Simulation summary

[HSE] Sc2TeS (R-3m), on the lattice of Y2TeS: electronic DOS in a window of about ±0.2 eV centered on the Fermi energy = 0.329 states/eV per atom, Fermi-surface average of v_F = 2.646 10⁵ m/s
[r²SCAN] tetragonal AgTi4 (I4/mmm), keeping the AgAl4 lattice: electronic DOS in a window of about ±0.2 eV centered on the Fermi energy = 1.158 states/eV per atom
[LDA+SOC] tetragonal BaCaAlAu2 (I-4m2), keeping the BaCaMgAu2 lattice: electronic DOS in a window of about ±0.2 eV centered on the Fermi energy = 0.639 states/eV per atom
[vdW-DF] Fe2PtPd (P4/mmm), +2.4% biaxial strain in the (001) plane, other dimensions held: electronic DOS in a window of about ±0.2 eV centered on the Fermi energy = 0.775 states/eV per atom, Fermi-surface average of v_F = 3.880 10⁵ m/s, spin polarisation of the electronic states near the Fermi level = -62.73 %, largest atomic spin magnetic moment = 3.009 μ_B